DFT results

Task: estimate the rev-vdW-DF2 on r2SCAN+rVV10 geometries result for the reaction Si-N + H2S → Si-SH + H-N of one molecule with one Si-N bond in glassy Si2N2O (single representative site, d(Si–N) = 1.69 Å, attacked Si coordination: 3 N + 1 O, leaving N coordination: 3 Si, ∠Si–N–Si = 121° and 139° to the breaking bond) (remark: not checked against measurements; a learned potential made the glass; other bonds change too).
Answer: energy of the unreacted molecule adjacent to the bond vs. the isolated molecule and guest-free glass 2.72 eV

Q: What does DD-PBE0 on r2SCAN geometries give for interstitially incorporated In in amorphous CaMgSi2O6 (charge q = +3, EF − E_VBM = Eg/2, mean of the per-cell minimum-energy sites) (remark: not checked against measurements; a learned potential made the glass)?
A: The solution energy with a gas-phase In atom as reference is -2.23 eV.

Q: What does BEEF-vdW on rev-vdW-DF2 geometries give for an ordered monolayer of the phosphonic acid C12H24F3O3P (R-PO(OH)2 → RPO3H* + H*, R = 12,12,12-trifluorododecyl, H* on a surface anion) on pristine (110) surface of rutile SnO2 (remark: not checked against measurements; sensitive to the slab's thickness; a small difference, which magnifies errors; at one density or more, not every molecule is bonded to the surface; at one density or more, a proton has passed between the heads, so the equation gives their average form)?
A: The reaction energy per additional molecule as coverage goes from 3.11 to 4.66 nm⁻² (negative if favourable) is -1.0 eV.

Task: estimate the PBEsol result for the band of the Mo-Cl stretch of Cl bonded to Mo (mixed with the skeletal bend at Mo bonded to Cl and three O; one mode per cell) at the reacting site before the step O-H* + O-MoO2Cl* → (O)2MoO2* + HCl (earlier: MoO2Cl2 binds at O-H and loses Cl as HCl) on silicon (100)-(2×1) surface with one OH group and one hydrogen atom per dimer and the groups lined up on one side of the row (1.2 nm² surface cell) (remark: not checked against measurements; another conformer than in r2SCAN+rVV10; rough, from few k-points).
Answer: IIR per cell (in-plane, x + y) 58 km/mol

Q: What does HSE06 on r2SCAN geometries give for a Ga atom (neighbours O at 1.84, 1.97, 1.99 and 2.19 Å; H at 1.56 Å; nearest metal Ga at 3.07 Å; 1.56 Å from the defect) at an O vacancy with one H 2.9 Å away (charge -1; as H on metal; the missing O was bonded to 2 Ga and 1 Zn; the metals nearest to the vacant site are In at 2.1 Å, In at 2.1 Å, Zn at 2.2 Å, Zn at 3.3 Å and Ga at 3.4 Å) in a-In–Ga–Zn–O with cation ratio In:Ga:Zn = 2:1:2 (remark: such values missed their lab check; a learned potential made the glass; it may ionize in a larger cell; metals trap two of the electrons, and in HSE06 such forms are almost never as stable as charge +1; includes a lasting rearrangement of the glass; the sign means little, as η is near 1)?
A: The nuclear quadrupole coupling constant C_Q of ⁷¹Ga is 19.1 MHz and the EFG asymmetry parameter η is 0.92.

Q: What does HSE06 ΔSCF on r2SCAN geometries give for a Ga atom (with a share of the trapped electrons; neighbours O at 1.90, 1.90 and 1.92 Å; nearest metal Zn at 2.34 Å; 1.37 Å from the defect) at an O vacancy (charge 0; the missing O was bonded to 2 Ga and 1 Zn; nearest metals Ga at 1.4 Å, Zn at 1.9 Å, Ga at 2.0 Å, Ga at 3.3 Å and Ga at 3.4 Å) in amorphous Ga-Zn oxide (Ga:Zn = 1:1) (remark: not checked against measurements; a learned potential made the glass)?
A: The EB(Ga 2p) − ⟨EB(Ga 2p, defect-free film)⟩ is -1.07 eV.

Q: What does optB88-vdW on rev-vdW-DF2 geometries give for an ordered monolayer of the sulfonic acid C8H18O3S (R-SO3H → RSO3* + ½ H2, R = octyl) on (111) face of bare rhodium (molecular coverage 4.6 nm⁻², 2 per periodic cell) (remark: this kind of calculation missed its lab check; such changes were mostly too negative; noisy by about 0.05 eV)?
A: The work function change upon coating is -1.46 eV.

Task: estimate the r2SCAN result for an O atom (neighbours Zn at 1.87 Å (which has 2 O), Zn at 1.89 Å (4 O), Zn at 1.89 Å (4 O); 5.05 Å from the defect) at an O vacancy holding one H (charge 0; as H on metal; the missing O was bonded to 2 Ga and 1 Zn; nearest metals Ga at 1.7 Å, Zn at 2.0 Å, Ga at 2.9 Å, Zn at 3.0 Å and Zn at 3.3 Å) in non-crystalline Ga-Zn oxide of metal composition Ga:Zn = 1:5 (remark: not checked against measurements; a learned potential made the glass; it may ionize in a larger cell; this form is never the stable one in HSE06).
Answer: contact hyperfine parameter for O-17 -55.6 MHz, ¹⁷O hyperfine principal value (smallest in magnitude) -49.7 MHz, ¹⁷O hyperfine principal value (intermediate in magnitude) -50.0 MHz and largest-magnitude principal component of the oxygen-17 hyperfine interaction -67.1 MHz